Computed values

When the polar Pca2₁ phase of HfO2 doped with N on 3.12% of anion sites and compensated by vacancies on 1.56% of O sites ((001) film, ε_biaxial = +2%, Hf32O61N2 per cell, monodomain, long axis ∥ x_1, P (vs. fluorite) along +x_3) is calculated with r2SCAN+rVV10 (remark: not checked against measurements), the stiffness tensor element c44 is 88 GPa, the stiffness tensor element c55 is 77 GPa and the stiffness tensor element c66 is 110 GPa.

When vacancy-compensated Sc-doped Pca2₁ HfO2, Sc on 6.25% of cation sites and vacancies on 1.56% of O sites (zero stress, single Hf30Sc2O63 SQS, single domain, axis 1 ∥ long axis, axis 3 ∥ P (fluorite reference)) is calculated with r²SCAN (remark: not checked against measurements), the stiffness tensor element c44 is 90 GPa, the stiffness tensor element c55 is 86 GPa and the stiffness tensor element c66 is 124 GPa.

We ran HSE06 on HfO2:Si (polar orthorhombic, Pca2_1) with Si on 3.12% of cation sites and 1.56% of O sites vacant, the vacancies uncompensated (zero stress, single Hf31SiO63 SQS, single domain, axis 1 ∥ long axis, axis 3 ∥ P (fluorite reference)) (remark: not checked against measurements) and found that its stiffness tensor element c44 is 92 GPa, its stiffness tensor element c55 is 80 GPa and its stiffness tensor element c66 is 117 GPa.

We ran r2SCAN+rVV10 on polar orthorhombic (Pca21) Hf0.5Zr0.5O2 ((111) film at +2% biaxial strain, one quasi-random Hf16Zr16O64 cell, single domain, axis 1 the long one and 3 along the polarization as counted from fluorite) (remark: not checked against measurements) and found that its stiffness tensor element c44 is 86 GPa, its stiffness tensor element c55 is 75 GPa and its stiffness tensor element c66 is 117 GPa.

We ran r2SCAN+rVV10 on Hf0.5Zr0.5O2:Si (polar orthorhombic, Pca2_1) with Si on 3.12% of cation sites and 1.56% of O sites vacant, the vacancies uncompensated (zero stress, single Zr16Hf15SiO63 SQS, single domain, axis 1 ∥ long axis, axis 3 ∥ P (fluorite reference)) (remark: not checked against measurements) and found that its stiffness tensor element c44 is 87 GPa, its stiffness tensor element c55 is 89 GPa and its stiffness tensor element c66 is 120 GPa.

When polar orthorhombic (Pca21) ZrO2 with Ba on 3.12% of the cation sites and compensating vacancies on 1.56% of the O sites ((001) film at +3% biaxial strain, one quasi-random Zr31BaO63 cell, single domain, axis 1 the long one and 3 along the polarization as counted from fluorite) is calculated with PBEsol (remark: not checked against measurements), the stiffness tensor element c44 is 68 GPa, the stiffness tensor element c55 is 37 GPa and the stiffness tensor element c66 is 71 GPa.

When polar orthorhombic ZrO2 (space group Pca2_1) with 6.25% of the cations replaced by Ga and 6.25% by Ta (zero stress, single Zr28Ga2Ta2O64 SQS, single domain, axis 1 ∥ long axis, axis 3 ∥ P (fluorite reference)) is calculated with r2SCAN+rVV10 (remark: not checked against measurements), the stiffness tensor element c44 is 80 GPa, the stiffness tensor element c55 is 76 GPa and the stiffness tensor element c66 is 112 GPa.

When Pca21-phase Hf0.5Zr0.5O2 with scandium on 6.25% of its cation sites, 1.56% of its O sites vacant to compensate and a further 3.12% vacant without compensation (zero stress, single Hf15Zr15Sc2O61 SQS, single domain, axis 1 ∥ long axis, axis 3 ∥ P (fluorite reference)) is calculated with LDA (remark: not checked against measurements), the stiffness tensor element c44 is 82 GPa, the stiffness tensor element c55 is 88 GPa and the stiffness tensor element c66 is 120 GPa.

When ZrO2:Sn (polar orthorhombic, Pca2_1) with Sn on 6.25% of cation sites and 1.56% of O sites vacant, the vacancies uncompensated (zero stress, single Zr30Sn2O63 SQS, single domain, axis 1 ∥ long axis, axis 3 ∥ P (fluorite reference)) is calculated with LDA (remark: not checked against measurements), the stiffness tensor element c44 is 82 GPa, the stiffness tensor element c55 is 84 GPa and the stiffness tensor element c66 is 118 GPa.

When vacancy-compensated Co-doped Pca2₁ ZrO2, Co on 3.12% of cation sites and vacancies on 1.56% of O sites (zero stress, single Zr31CoO63 SQS, single domain, axis 1 ∥ long axis, axis 3 ∥ P (fluorite reference)) is calculated with LDA (remark: not checked against measurements; the gap is narrow, which makes responses unsure), the stiffness tensor element c44 is 79 GPa, the stiffness tensor element c55 is 80 GPa and the stiffness tensor element c66 is 118 GPa.

We ran PBEsol on vacancy-compensated Y-doped Pca2₁ ZrO2, Y on 12.5% of cation sites and vacancies on 3.12% of O sites (biaxially strained (+2%) (001) film, one Zr28Y4O62 special quasi-random supercell, monodomain state, direction 1 the long axis and direction 3 the polar axis, with P measured from fluorite) (remark: not checked against measurements; a more distorted form of the stress-free polar phase is lower) and found that its stiffness tensor element c44 is 66 GPa, its stiffness tensor element c55 is 54 GPa and its stiffness tensor element c66 is 81 GPa.

When polar orthorhombic (Pca21) ZrO2 with In on 6.25% of the cation sites and compensating vacancies on 1.56% of the O sites ((111) film at -2% biaxial strain, one quasi-random Zr30In2O63 cell, single domain, axis 1 the long one and 3 along the polarization as counted from fluorite) is calculated with PBEsol (remark: not checked against measurements), the stiffness tensor element c44 is 77 GPa, the stiffness tensor element c55 is 80 GPa and the stiffness tensor element c66 is 110 GPa.

When vacancy-compensated Al-doped Pca2₁ HfO2, Al on 6.25% of cation sites and vacancies on 1.56% of O sites (biaxially strained (-2%) (111) film, one Hf30Al2O63 special quasi-random supercell, monodomain state, direction 1 the long axis and direction 3 the polar axis, with P measured from fluorite) is calculated with r²SCAN (remark: not checked against measurements; the polar phase is strongly distorted), the stiffness tensor element c44 is 52 GPa, the stiffness tensor element c55 is 56 GPa and the stiffness tensor element c66 is 63 GPa.

We ran HSE06 on polar orthorhombic (space group No. 29) HfO2 co-substituted with Y (6.25% of cation sites) and Sc (6.25% of cation sites) plus compensating O-site vacancies (3.12% of O sites) (zero stress, single Hf28Y2Sc2O62 SQS, single domain, axis 1 ∥ long axis, axis 3 ∥ P (fluorite reference)) (remark: not checked against measurements) and found that its stiffness tensor element c44 is 83 GPa, its stiffness tensor element c55 is 72 GPa and its stiffness tensor element c66 is 108 GPa.

We ran PBEsol on polar orthorhombic HfO2 with Si substituting for 6.25% of the cations (biaxially strained (-2%) (111) film, one Hf30Si2O64 special quasi-random supercell, monodomain state, direction 1 the long axis and direction 3 the polar axis, with P measured from fluorite) (remark: not checked against measurements) and found that its stiffness tensor element c44 is 84 GPa, its stiffness tensor element c55 is 45 GPa and its stiffness tensor element c66 is 110 GPa.

We ran LDA on vacancy-compensated Ga-doped Pca2₁ ZrO2, Ga on 6.25% of cation sites and vacancies on 1.56% of O sites (biaxially strained (+1%) (111) film, one Zr30Ga2O63 special quasi-random supercell, monodomain state, direction 1 the long axis and direction 3 the polar axis, with P measured from fluorite) (remark: not checked against measurements) and found that its stiffness tensor element c44 is 68 GPa, its stiffness tensor element c55 is 60 GPa and its stiffness tensor element c66 is 100 GPa.

We ran r2SCAN+rVV10 on polar orthorhombic (space group No. 29) HfO2 co-substituted with Gd (6.25% of cation sites) and Ce (3.12% of cation sites) plus compensating O-site vacancies (1.56% of O sites) (zero stress, single Hf29Gd2CeO63 SQS, single domain, axis 1 ∥ long axis, axis 3 ∥ P (fluorite reference)) (remark: not checked against measurements) and found that its stiffness tensor element c44 is 89 GPa, its stiffness tensor element c55 is 85 GPa and its stiffness tensor element c66 is 119 GPa.

When polar orthorhombic ZrO2 (space group Pca2_1) with 6.25% of the cations replaced by La and 6.25% by Ta (biaxially strained (+2%) (001) film, one Zr28La2Ta2O64 special quasi-random supercell, monodomain state, direction 1 the long axis and direction 3 the polar axis, with P measured from fluorite) is calculated with PBEsol (remark: not checked against measurements), the stiffness tensor element c44 is 72 GPa, the stiffness tensor element c55 is 54 GPa and the stiffness tensor element c66 is 85 GPa.

When polar orthorhombic Hf0.5Zr0.5O2 with C substituting for 6.25% of the cations (zero stress, single Hf15Zr15C2O64 SQS, single domain, axis 1 ∥ long axis, axis 3 ∥ P (fluorite reference)) is calculated with r2SCAN+rVV10 (remark: not checked against measurements), the stiffness tensor element c44 is 78 GPa, the stiffness tensor element c55 is 78 GPa and the stiffness tensor element c66 is 109 GPa.

We ran PBEsol on polar orthorhombic (Pca21) HfO2 with Gd on 12.5% of the cation sites and compensating vacancies on 3.12% of the O sites ((001) film at -2% biaxial strain, one quasi-random Hf28Gd4O62 cell, single domain, axis 1 the long one and 3 along the polarization as counted from fluorite) (remark: not checked against measurements) and found that its stiffness tensor element c44 is 75 GPa, its stiffness tensor element c55 is 72 GPa and its stiffness tensor element c66 is 109 GPa.

When polar orthorhombic (Pca21) Hf0.5Zr0.5O2 with Ga on 12.5% of the cation sites and compensating vacancies on 3.12% of the O sites ((111) film at +2% biaxial strain, one quasi-random Hf14Zr14Ga4O62 cell, single domain, axis 1 the long one and 3 along the polarization as counted from fluorite) is calculated with r²SCAN (remark: not checked against measurements; the polar phase is strongly distorted), the stiffness tensor element c44 is 59 GPa, the stiffness tensor element c55 is 33 GPa and the stiffness tensor element c66 is 55 GPa.

We ran r²SCAN on polar orthorhombic (Pca21) Hf0.5Zr0.5O2 with Gd on 12.5% of the cation sites and compensating vacancies on 3.12% of the O sites ((111) film at 0% biaxial strain, one quasi-random Hf14Zr14Gd4O62 cell, single domain, axis 1 the long one and 3 along the polarization as counted from fluorite) (remark: not checked against measurements) and found that its stiffness tensor element c44 is 73 GPa, its stiffness tensor element c55 is 57 GPa and its stiffness tensor element c66 is 96 GPa.

When polar orthorhombic Hf0.5Zr0.5O2 with Ce substituting for 18.8% of the cations (zero stress, single Hf13Zr13Ce6O64 SQS, single domain, axis 1 ∥ long axis, axis 3 ∥ P (fluorite reference)) is calculated with LDA (remark: not checked against measurements), the stiffness tensor element c44 is 80 GPa, the stiffness tensor element c55 is 77 GPa and the stiffness tensor element c66 is 109 GPa.

When polar orthorhombic ZrO2 (space group Pca2_1) with 3.12% of the cations replaced by La and 3.12% by Nb (zero stress, single Zr30LaNbO64 SQS, single domain, axis 1 ∥ long axis, axis 3 ∥ P (fluorite reference)) is calculated with r²SCAN (remark: not checked against measurements), the stiffness tensor element c44 is 83 GPa, the stiffness tensor element c55 is 78 GPa and the stiffness tensor element c66 is 114 GPa.

We ran r2SCAN+rVV10 on polar orthorhombic HfO2 (space group Pca2_1) with 3.12% of the cations replaced by Al and 3.12% by Nb (zero stress, single Hf30AlNbO64 SQS, single domain, axis 1 ∥ long axis, axis 3 ∥ P (fluorite reference)) (remark: not checked against measurements) and found that its stiffness tensor element c44 is 94 GPa, its stiffness tensor element c55 is 93 GPa and its stiffness tensor element c66 is 132 GPa.

When vacancy-compensated Ba-doped Pca2₁ Hf0.5Zr0.5O2, Ba on 6.25% of cation sites and vacancies on 3.12% of O sites (zero stress, single Hf15Zr15Ba2O62 SQS, single domain, axis 1 ∥ long axis, axis 3 ∥ P (fluorite reference)) is calculated with LDA (remark: not checked against measurements), the stiffness tensor element c44 is 86 GPa, the stiffness tensor element c55 is 83 GPa and the stiffness tensor element c66 is 108 GPa.

When polar orthorhombic (space group No. 29) ZrO2 co-substituted with Y (6.25% of cation sites) and Ti (3.12% of cation sites) plus compensating O-site vacancies (1.56% of O sites) (zero stress, single Zr29Y2TiO63 SQS, single domain, axis 1 ∥ long axis, axis 3 ∥ P (fluorite reference)) is calculated with r2SCAN+rVV10 (remark: not checked against measurements), the stiffness tensor element c44 is 78 GPa, the stiffness tensor element c55 is 75 GPa and the stiffness tensor element c66 is 111 GPa.

When polar orthorhombic HfO2 (space group Pca2_1) with 3.12% of the cations replaced by Y and 3.12% by Ta (zero stress, single Hf30YTaO64 SQS, single domain, axis 1 ∥ long axis, axis 3 ∥ P (fluorite reference)) is calculated with HSE06 (remark: not checked against measurements), the stiffness tensor element c44 is 98 GPa, the stiffness tensor element c55 is 90 GPa and the stiffness tensor element c66 is 134 GPa.

We ran r2SCAN+rVV10 on polar orthorhombic HfO2 with Ti substituting for 12.5% of the cations (biaxially strained (+2%) (111) film, one Hf28Ti4O64 special quasi-random supercell, monodomain state, direction 1 the long axis and direction 3 the polar axis, with P measured from fluorite) (remark: not checked against measurements) and found that its stiffness tensor element c44 is 84 GPa, its stiffness tensor element c55 is 35 GPa and its stiffness tensor element c66 is 105 GPa.

We ran r2SCAN+rVV10 on polar orthorhombic (Pca21) Hf0.5Zr0.5O2 with Sc on 6.25% of the cation sites and compensating vacancies on 1.56% of the O sites ((111) film at 0% biaxial strain, one quasi-random Hf15Zr15Sc2O63 cell, single domain, axis 1 the long one and 3 along the polarization as counted from fluorite) (remark: not checked against measurements) and found that its stiffness tensor element c44 is 86 GPa, its stiffness tensor element c55 is 86 GPa and its stiffness tensor element c66 is 122 GPa.

When vacancy-compensated Ca-doped Pca2₁ Hf0.25Zr0.75O2, Ca on 3.12% of cation sites and vacancies on 1.56% of O sites (zero stress, single Zr24Hf7CaO63 SQS, single domain, axis 1 ∥ long axis, axis 3 ∥ P (fluorite reference)) is calculated with r²SCAN (remark: not checked against measurements), the stiffness tensor element c44 is 83 GPa, the stiffness tensor element c55 is 77 GPa and the stiffness tensor element c66 is 112 GPa.

When vacancy-compensated Sc-doped Pca2₁ HfO2, Sc on 12.5% of cation sites and vacancies on 3.12% of O sites (biaxially strained (+2%) (111) film, one Hf28Sc4O62 special quasi-random supercell, monodomain state, direction 1 the long axis and direction 3 the polar axis, with P measured from fluorite) is calculated with r2SCAN+rVV10 (remark: not checked against measurements), the stiffness tensor element c44 is 71 GPa, the stiffness tensor element c55 is 69 GPa and the stiffness tensor element c66 is 104 GPa.